First-principles data

We ran HSEsol on a (110)-oriented Fe3Pd5 surface (space group P4/mmm) (3.8 Å film) (remark: doubtful: it includes the strain energy of another functional's geometry) and found that its specific surface energy is 1.82 J/m2.